Calculated properties

formula & system & functional & remark & result \\
\hline
silicon (100)-(2×1) surface, dimer dangling bonds each saturated by one H & reaction Si-H* + SiPh(OMe)3 → Si-SiPh(OMe)2* + MeOH (ligand exchange on a hydrogen-ended surface), lateral cell area of 1.18 nm² & r2SCAN+rVV10 & - & ZPE(TS) − ZPE(adsorbed state) 0.05 eV; change in the transition-state energy on including ZPE, versus separated reactants 0.05 eV; zero-point correction to E$_{ads}$ before reaction 0.01 eV; ΔE$_{ZPE}$ of the overall reaction, from separated reactants to separated products 0.03 eV \\
OH-covered a-SiO$_2$ with 4.1 OH nm⁻² & reaction O-H* + O-Hf(NEtMe)3* → (O)2Hf(NEtMe)2* + HNEtMe (later ligand exchange; following O-H* + Hf(NEtMe)4 → O-Hf(NEtMe)3* + HNEtMe; the grafted Hf is bonded to one O of the surface), lateral cell area of 1.45 nm² & r2SCAN+rVV10 & one patch of a glass that a learned potential made & zero-point energy difference between transition state and initial state -0.10 eV \\
clean Si(001)-(2×1) with a single subsurface Ge dopant atom just under the site & reaction PH3(g) → PH2* + H* (dissociative adsorption) at the two atoms of one dimer (bare Si and bare Si), lateral cell area of 2.36 nm² & r2SCAN+rVV10 & - & ZPE(TS) − ZPE(adsorbed state) -0.10 eV; change in the transition-state energy on including ZPE, versus separated reactants 0.00 eV; zero-point correction to E$_{ads}$ before reaction 0.10 eV; change in the product's energy relative to the separated reactants on including ZPE 0.06 eV \\